First-principles data

Compound & Symmetry & Functional & Density of states N(E) averaged over approximately E_F ± 0.2 eV [states/eV per atom] \\
\hline
Cu6RuNi & P4/mmm & r²SCAN & 0.844 \\